1. F segregated to the coincidence interface between Mo(110) and TiN(001), solute coverage 1 atom per 0.84 nm², 12:10 coincidence cell, 26.2° rotation, TiN strained -1.9% and -4.1%: r²SCAN (remark: this method missed its lab check; an idealized interface, with no sites tried inside the TiN; the fracture surfaces are metastable) ΔW_sep per solute atom (Rice-Wang), solute on the Mo fracture surface, negative for embrittlement -2.59 eV, change in work of separation per unit area (solute on the Mo fracture surface) -0.49 J m-2
2. 3C-SiC, Be_Si center: r²SCAN Bader charge of the Be atom in charge state -1 1.67 e, Bader charge of the Be atom in charge state -2 1.67 e
3. organosilicate glass (SiCOH) with one methyl group to each Si (modelled as Si22C22O33H66), reaction Si-CH3 + HCl → Si-Cl + CH4 of one molecule with one Si-CH3 bond, at one 1.84 Å bond picked for a low transition state, with the attacked Si bonded to 3 O and 1 C, and the leaving C to 3 H and 1 Si at angles of 111°, 111° and 112° to the bond, with the molecule beside it, before it reacts: r2SCAN+rVV10 (remark: the glass is a bond-switching model) q_Bader(attacked Si) 3.14 e, q_Bader(leaving C) -0.77 e, Bader charge of the chlorine from the molecule -0.42 e, Bader charge q(H) of the transferred atom 0.39 e
4. aluminum antimonide AlSb, P_Al center, with 1 × 10²⁰ cm⁻³ of charge-neutral defects: HSE06 (partly with r2SCAN force constants) + T-matrix and Boltzmann transport (remark: the same calculation in r2SCAN missed its lab check; from a small supercell, whose images affect the defect strongly) lattice thermal conductivity at 300 K with a boundary scattering length of 20 nm 4.37 W m-1 K-1, lattice thermal conductivity at 300 K with a boundary scattering length of 100 nm 8.26 W m-1 K-1, lattice thermal conductivity at 300 K with a boundary scattering length of 1000 nm 12.8 W m-1 K-1
5. surface reaction CH3C(CH2)CH3* + O* ⟶ CH3C(CH2)CH2* + OH* on the Mo(321) slab: harmonic transition-state theory on r2SCAN+rVV10//rev-vdW-DF2 (remark: the same calculation in rev-vdW-DF2 missed its lab check on barriers) log10 of the forward rate constant in site⁻¹ s⁻¹ at 200 °C and unit coverages 1.0, log10 of the forward rate constant in site⁻¹ s⁻¹ at 300 °C and unit coverages 2.9, log10 of the forward rate constant in site⁻¹ s⁻¹ at 400 °C and unit coverages 4.3, log10 of the backward rate constant in site⁻¹ s⁻¹ at 300 °C and unit coverages 1.2
6. Sb dissolved interstitially in amorphous silicon nitride SiN:H with 20% H, average of the lowest-energy sites of the cells: r²SCAN (remark: not checked against measurements; the glass is a bond-switching model; the guest binds to a flaw of the glass in some cells) trap level E_t − E_v (+3/+2) 0.37 eV, trap level E_t − E_v (+2/+1) 0.67 eV, trap level E_t − E_v (+1/0) 1.44 eV, trap level E_t − E_v (0/-1) 2.04 eV
7. aqueous reaction CH3C(O)OOH + SiF3(Si(SiH3)3) → CH3COOH + SiF3(OSi(SiH3)3), 1 mol dm⁻³ in pure water, undissociated forms, no explicit solvent: PBE0-D3(BJ)/SMD//B3LYP-D4 (remark: checked against only a few measurements) free energy of reaction ΔG_r (T = 25 °C) -475.6 kJ/mol
8. one Sb atom filling a single Ti vacancy 1.3 Å beneath the Al-terminated (110) facet of Al3Ti, optimized geometry has Sb off its nominal site: RPBE on rescaled rev-vdW-DF2 geometries (remark: the same calculation in rev-vdW-DF2 missed its lab check on pure metals) E_subst for Sb replacing Ti, with μ(Sb) = E(SbH3, gas) − (3/2)E(H2, gas) and μ(Ti) = E(solid Ti) per atom 0.64 eV, energy of the impurity at this site relative to the same kind of site 4.0 Å deep (negative means more stable here) -0.70 eV
9. an isolated pair of neutral Cs and Hf atoms, lowest electronic state found, relative to the separate atoms: scalar-relativistic ωB97M-V (remark: not checked against measurements) two-body interaction energy at 0.4 Å separation 8451.5 eV, two-body interaction energy at 0.45 Å separation 5828.2 eV, two-body interaction energy at 0.5 Å separation 4155.6 eV, two-body interaction energy at 0.6 Å separation 2270.9 eV, two-body interaction energy at 0.7 Å separation 1299.6 eV, two-body interaction energy at 0.8 Å separation 772.2 eV
10. Sn_In-H complex near the a-HfO2/a-In2O3 interface, a-In2O3 side of interface 1, d = 3.0 Å: HSE06 (remark: one site in one model) net spin moment, q = +3 1 μ_B, Hirshfeld spin moment of the O atom carrying the most spin, charge state +3 0.71 μ_B
11. amorphous In-Ga-Zn oxide (In:Ga:Zn = 3:1:1), Ga atom (with a share of the trapped electrons; neighbours O at 1.85, 1.87 and 1.98 Å; nearest metal In at 2.67 Å; 4.91 Å from the defect) at an O vacancy holding one H (charge -1; as H on metal; the missing O was bonded to 3 In and 1 Ga; nearest metals Ga at 1.7 Å, In at 2.4 Å, In at 2.6 Å, In at 2.9 Å and In at 3.4 Å): r²SCAN (remark: such values missed their lab check; a learned potential made the glass; it may ionize in a larger cell; metals trap two of the electrons, and in HSE06 such forms are almost never as stable as charge +1; includes a lasting rearrangement of the glass; the sign means little, as η is near 1) C_Q (e²qQ/h) of ⁷¹Ga 18.3 MHz, quadrupolar asymmetry parameter η_Q 0.96
12. gas-phase reaction CH3CH(CH3)NH2 → CH3CHCH2 + NH3: CCSD(T)//PBE0-D3(BJ) (remark: the same calculation in ωB97M-V missed its lab check on main-group barriers) enthalpy barrier at 298 K for one step 289.0 kJ/mol
13. glassy Ti47N33O20, spin-degenerate, interatomic distances up to the covalent bond length sum r_A + r_B plus 0.45 Å: r²SCAN (remark: a learned potential made the glass) average CN of Ti around N 5.10, average CN of Ti around O 4.06, average CN of N around Ti 3.64, average CN of O around Ti 1.74, mean Ti-Ti coordination number 9.40
14. Ge-H bond cleavage in Ge(SiH3)2F-H (SiGe cluster model) by aqueous HF2⁻, 3 additional explicit water molecules, 1 M etchant, associative pathway, not the lowest path found: ωB97M-V/SMD//B3LYP-D4 (remark: this method missed its lab check; rough, as a constrained structure stands in for a saddle; ωB97M-V's barriers for Ge and SiGe are far above those from measured etch rates) Gibbs free energy barrier at 25 °C (largest rise from the reactants or any preceding minimum) 116.8 kJ/mol
15. gaseous Hf(OH)2, name: dihydroxohafnium: binary-encounter-Bethe (BEB) theory on Hartree-Fock orbitals with an ωB97M-V threshold (remark: not checked against measurements; Hartree-Fock's electronic state may differ from DFT's) electron-impact ionization rate constant (Maxwellian EEDF, T_e = 2 eV) 1.3e-15 m³/s, electron-impact ionization rate constant (Maxwellian EEDF, T_e = 3 eV) 5.7e-15 m³/s, electron-impact ionization rate constant (Maxwellian EEDF, T_e = 5 eV) 2.2e-14 m³/s, electron-impact ionization rate constant (Maxwellian EEDF, T_e = 10 eV) 8e-14 m³/s
16. gaseous GaMe(nBu), name: butyl(methyl)gallium: ωB97X-D3(BJ) Hirshfeld charge q(Ga) 0.27 e, net Hirshfeld charge on the Me ligand -0.17 e, Hirshfeld charge on the butyl ligand -0.10 e, Ga Hirshfeld spin population 0.72, methyl Hirshfeld spin population 0.12, Hirshfeld spin population on the butyl ligand 0.15
17. amorphous indium-zinc oxide (1:3 In:Zn), O atom (bonded to 4 Zn at 1.98 to 2.09 Å), defect-free quenched configuration #1: r²SCAN (remark: such values missed their lab check; a learned potential made the glass; the sign means little, as η is near 1) ¹⁷O quadrupolar coupling constant C_Q -1.65 MHz, quadrupolar asymmetry parameter η_Q 0.94
18. alpha-Al2O3 (R-3c), P on Al's site, net spin 0 μB at charge -2 and 1 μB at charge -3: HISS + one-dimensional multiphonon theory with HSE06 coupling (remark: one charge is never the lowest (negative U); the carrier changes its orbital on the way; from an extrapolated curve; such values missed their lab check badly, and real capture can be far faster) direct nonradiative multiphonon electron capture cross section at T = 300 K, initial charge state -2 1.2e-20 cm²
19. Si(100) (bare, buckled dimers, p(2×2)) vs. HfO2 (amorphous, 6.7 OH nm⁻²), initial uptake of GeH4 with no inhibitor, p_precursor = 10 Pa: transition-state theory on r2SCAN+rVV10 (no better than guessing on published processes) (remark: this method missed its lab check on sticking probabilities; first steps on ideal surfaces, not a film's selectivity; one patch of a glass that a learned potential made; the limits are for a further step that takes 1 s or no time; this approach missed its lab check on selectivity; uptake on bare Si may be too low) lower bound for the base-10 logarithm of the ratio of uptake rates on clean, unterminated Si versus HfO2 at 400 °C 5.7, lower bound for the base-10 logarithm of the ratio of uptake rates on clean, unterminated Si versus HfO2 at 500 °C 5.2, lower bound for the base-10 logarithm of the ratio of uptake rates on clean, unterminated Si versus HfO2 at 600 °C 4.5, upper bound on log10 of the ratio of the uptake rate on bare Si to that on HfO2 at 400 °C 10.3, upper bound on log10 of the ratio of the uptake rate on bare Si to that on HfO2 at 500 °C 9.2, upper bound on log10 of the ratio of the uptake rate on bare Si to that on HfO2 at 600 °C 7.9
20. amorphous TiO2 with 4.1 OH/nm², reaction [C4H12NSi]* + Ru(tmm)(CO)3 → [C4H12NSi]Ru(tmm)(CO)2* + CO (Ru(tmm)(CO)3 = tricarbonyl(trimethylenemethane)ruthenium) at a full inhibitor layer of bis(dimethylamino)dimethylsilane (bound by SiMe2(NMe2)2 + H* → SiC4H12N* + C2H7N; 2.0 per nm²), 1.46 nm² supercell, gas pressure 10 Pa: transition-state theory on rev-vdW-DF2//r2SCAN+rVV10 (remark: not checked against measurements; an unconfirmed saddle; one patch of a glass that a learned potential made; with estimated vibrations) log10(k/s⁻¹) from the adsorbed state at 250 °C -4.8
21. amorphous multicomponent oxide with In, Ga and Zn cations in a mole ratio of 5:1:6, O atom (bonded to 4 Zn; 3.76 Å from the defect) at an O vacancy holding one H (charge +1; as H on metal; the missing O was bonded to 1 In, 1 Ga and 2 Zn; nearest metals Zn at 1.9 Å, In at 2.0 Å, Ga at 2.9 Å, Zn at 3.5 Å and Zn at 3.6 Å): r²SCAN (remark: not checked against measurements; a learned potential made the glass; includes a lasting rearrangement of the glass; without the cell's charged background, about 0.2 eV higher per unit of positive charge; with the core hole its sign may differ) O 1s binding energy shift in the initial-state approximation, relative to the O mean in the pristine film 0.18 eV, initial-state O 1s core-level binding energy shift relative to the same atom in the defect-free structure 0.52 eV
22. vacuum-separated Hf0.5Zr0.5O2 (111) slab containing 5 cation planes and constructed from the non-centrosymmetric orthorhombic structure (space group Pca2_1), c-axis polarization, alternating hafnium and zirconium planes, H2O uptake of 5 per 45 Å² per side: r2SCAN+rVV10 (remark: not checked against measurements) mean bond distance from O to its 3 nearest-neighbor cations at the surface the polarization points toward 2.11 Å, average Bader charge on O atoms bonded to 3 cations at the positively polarized surface -1.32 e, mean bond distance from O to its 4 nearest-neighbor cations at the surface the polarization points toward 2.19 Å, average Bader charge on O atoms bonded to 4 cations at the positively polarized surface -1.34 e, average M–OH bond length for OH attached to 1 metal center at the P+ surface 2.17 Å, average Bader charge of OH coordinated to 1 cation on the positively polarized surface -0.70 e
23. rutile SnO2 (P42/mnm), vacancy of O next to a vacancy of Sn, charge -1, spin 1/2, about C1 symmetry, nucleus: Sn with 6 O at 2.06 to 2.09 Å, 3.58 Å from the atom with the most spin: r2SCAN on HSE06 geometries (remark: the isotropic part lacks core polarization) ¹¹⁹Sn isotropic hyperfine parameter 34.1 MHz, ¹¹⁹Sn dipolar hyperfine coupling T (A∥ = a_iso + 2T) -0.99 MHz
24. Cl-transfer step from adsorbed SiH2Cl2 to the Cu(111) surface, SiH2Cl2* → SiH2Cl* + Cl*: rev-vdW-DF2 transition-state Cl–Si bond length for the bond being broken 2.74 Å, ν‡ (magnitude of the imaginary frequency, fixed slab) 197 cm-1, net QTAIM charge on the adsorbate in the transition state -0.38 e, zero-point vibrational energy correction to the forward reaction barrier -0.02 eV
25. intermetallic RuAl (Pm-3m, No. 221), O_i center, energetically preferred site, O with 2 Al and 4 Ru neighbors: r²SCAN O Bader charge -1.42 e, Bader atomic volume of oxygen 8.7 Å3
26. Cr-doped polar orthorhombic HfO2 (Pca2₁) with Cr on 18.8% of cation sites and charge-compensating vacancies on 4.69% of O sites, at zero stress, single quasirandom Hf26Cr6O61 supercell without domain walls, tensor axes: 1 long axis, 3 along P (P = 0 in fluorite): LDA (remark: not checked against measurements) d33,f piezo coefficient of a clamped thin film (c-axis direction) -4.76 pm/V
27. gas-phase reaction TaCl4(NSi2H6) → TaCl4 + NSi2H6, NSi2H6: disilylamido: PBE0-D3(BJ) (remark: not checked against measurements) ΔH_diss(298 K) of the bond 363.7 kJ/mol, entropy change of the reaction at 298 K and 1 bar 211 J/(mol K)
28. ZrO2 with the monoclinic P21/c structure, N incorporated on 3.12% of anion sites, O-site vacancies (1.56%) providing charge compensation, coherent with the polar phase's (111) plane at -2% biaxial strain, in its own energetically preferred orientation, Zr32O61N2 simulation cell: r2SCAN+rVV10 (remark: the monoclinic phase is strongly distorted) average transverse effective charge Z*_T of Zr 5.31 e, average transverse effective charge Z*_T of N -3.26 e, average transverse effective charge Z*_T of O -2.68 e
29. α-Ga2O3 (R-3c, No. 167), P_O center, in the q = -1 charge state: r2SCAN + T-matrix (remark: not checked against measurements; the defect's scattering is probably a little low; a weak resonance can come from the cell's size) ν_res for phonon scattering 2.4 THz
30. H interstitial near the nitrided SiO2/4H-SiC interface on the polar faces, 1.2 Å into the amorphous SiO2 from interface 2, the C face, (000-1), of 4H-SiC against nitrided SiO2, bonded to 1 N at charge +1, bonded to 1 O at charge -1: TASK (remark: one site in one model; a metastable level in HSE06; the H stays a proton, with its electrons on the stack's own atoms; the same calculation in HSE06 missed its lab check) position of the 0/-1 charge transition level relative to the valence-band maximum of 4H-SiC 1.49 eV
31. aluminum nitride AlN, B_Al-O_N complex, minimum-energy configuration at every charge state: HSE06 (remark: not checked against measurements) V_rel (q = -1, E_F = VBM) -3.0 Å3, V_rel (q = -1, E_F = CBM) -10.0 Å3, sensitivity of the defect formation energy to biaxial tensile strain in the (001) plane, charge state -1, electron chemical potential at the VBM -34 meV/%, lowest slope of formation energy vs. tensile strain among defect orientations, uniaxial stress along [100], charge -1, Fermi level at the valence band maximum -57 meV/%, maximum strain derivative of the defect formation energy over orientations, uniaxial tension along [100], charge state -1, Fermi level at the VBM 78 meV/%
32. (CH3)3CN adlayer on the Mo/N-terminated β-Mo2N(001) surface, in-plane cell area 1.08 nm²: optB88-vdW//rev-vdW-DF2 (remark: not checked against measurements; a forced packing, past saturation) mean energy of formation per adspecies at a surface density of 4.6 nm⁻², relative to CH4(g), NH3(g) and H2(g) 2.36 eV, mean energy of formation per adspecies at a surface density of 5.6 nm⁻², relative to CH4(g), NH3(g) and H2(g) 3.24 eV